| Crystal | Space group | System | Method | Remark | Result |
|---|---|---|---|---|---|
| Al2Ga2SrBa | P4mm, No. 99 | V_{Ga}^{0} (site 2 of 2), 24 atoms/cell | DFT (r2SCAN) | - | density of states within about 0.4 eV of the Fermi energy 0.404 states/eV per atom |
| lithium metal | Immm, No. 71 | Ti_{Li}, 1-in-48 replacement | hybrid DFT (HSE06) | - | density of states within about 0.4 eV of the Fermi energy 0.394 states/eV per atom; spin polarisation near the Fermi level 2.47 %; total spin moment per cell 3.031 μ_B; max. atomic spin moment ms 2.191 μ_B |
| W3Nb4C3N4 | P3m1, No. 156 | Zr_{W} (site 3 of 3), 16.7% Zr doping | r²SCAN+rVV10 | - | density of states within about 0.4 eV of the Fermi energy 0.238 states/eV per atom |
| Au5Pd5Sr2 | Pmmm, No. 47 | Ba_{Sr} (next to 6 Au and 12 Pd), 1-in-4 replacement | WC | - | density of states within about 0.4 eV of the Fermi energy 0.464 states/eV per atom |
| RhIrLa2P2O2 | P-4m2, No. 115 | V_{O}^{0} (site 2 of 2), 32 atoms/cell | DFT (r2SCAN) | - | density of states within about 0.4 eV of the Fermi energy 0.468 states/eV per atom |
| FeMn2B2 | P4/mbm, No. 127 | - | DFT (PBEsol) | - | density of states within about 0.4 eV of the Fermi energy 0.829 states/eV per atom; spin polarisation near the Fermi level 13.53 %; max. atomic spin moment ms 1.574 μ_B |
| AgCsF3 | Cmmm, No. 65 | - | DFT (r2SCAN) | - | density of states within about 0.4 eV of the Fermi energy 0.268 states/eV per atom |
| famatinite-type Cu3AsSe4 | - | - | DFT-LDA | - | density of states within about 0.4 eV of the Fermi energy 0.395 states/eV per atom |
| Ge3Si6C | Imm2 | neutral Si-on-Ge antisite (site 1 of 3), 50-atom cell | r²SCAN+D3(BJ)-ATM | - | density of states within about 0.4 eV of the Fermi energy 0.050 states/eV per atom |
| SnV6Ge | Pm-3, No. 200 | v_{Sn}^{0}, 32 atoms/cell | BEEF-vdW | - | density of states within about 0.4 eV of the Fermi energy 1.445 states/eV per atom |
| AgIn | P6/mmm | - | r²SCAN+D3(BJ)-ATM | - | density of states within about 0.4 eV of the Fermi energy 0.338 states/eV per atom |
| Rh25Zr2 | R-3m, No. 166 | well-separated dopants | hybrid DFT (HSE06) | - | density of states within about 0.4 eV of the Fermi energy 0.904 states/eV per atom |
| V2Ta2GeSi | P4mm, No. 99 | - | rev-vdW-DF2 | - | density of states within about 0.4 eV of the Fermi energy 0.567 states/eV per atom |
| RhY6Te2 | P31m, No. 157 | - | DFT (PBEsol) | - | density of states within about 0.4 eV of the Fermi energy 1.013 states/eV per atom |
| calcium ruthenium trioxide | P6_322, No. 182 | Na_{Ca}, 1-in-6 replacement | TPSS | - | density of states within about 0.4 eV of the Fermi energy 0.559 states/eV per atom |
| Zn4Pt2Rh | I4/mmm, No. 139 | Rh_{Zn}^{0}, 28 atoms/cell | DFT-LDA | - | density of states within about 0.4 eV of the Fermi energy 0.376 states/eV per atom |
| AuYLaSi3 | Fmmm, No. 69 | - | DFT-LDA | - | density of states within about 0.4 eV of the Fermi energy 0.357 states/eV per atom |
| SnAlFe6 | P4/mmm, No. 123 | - | DFT (r2SCAN) | - | density of states within about 0.4 eV of the Fermi energy 0.743 states/eV per atom; spin polarisation near the Fermi level -52.54 %; max. atomic spin moment ms 2.694 μ_B |
| AuCa | Cmcm, No. 63 | V_{Au}^{0}, 24 atoms/cell | hybrid DFT (HSE06) | - | density of states within about 0.4 eV of the Fermi energy 0.450 states/eV per atom |
| Au4Ni3 | I4/mmm, No. 139 | - | r²SCAN+rVV10 | - | density of states within about 0.4 eV of the Fermi energy 0.858 states/eV per atom; spin polarisation near the Fermi level -56.72 %; max. atomic spin moment ms 0.744 μ_B |
| AlAg4Mg3 | I4/mmm, No. 139 | Au_{Mg} (14-fold site), 3.7% Au doping | DFT (r2SCAN) | - | density of states within about 0.4 eV of the Fermi energy 0.218 states/eV per atom |
| HfTe | P4/nmm, No. 129 | - | BEEF-vdW | - | density of states within about 0.4 eV of the Fermi energy 0.713 states/eV per atom; G_Hill 28.06 GPa; E_VRH 69.23 GPa; C11 132.7 GPa; C12 82.42 GPa; C13 15.53 GPa |
| CoInF6 | R-3, No. 148 | V_{Co}^{0}, 32 atoms/cell | DFT-LDA | - | density of states within about 0.4 eV of the Fermi energy 0.744 states/eV per atom; spin polarisation near the Fermi level -43.87 %; total spin moment per cell 14.84 μ_B; max. atomic spin moment ms 3.238 μ_B |
| Fe2Mn4GeSi | P-4m2, No. 115 | - | DFT (r2SCAN) | doubtful | density of states within about 0.4 eV of the Fermi energy 0.458 states/eV per atom; spin polarisation near the Fermi level 67.05 %; max. atomic spin moment ms 3.260 μ_B |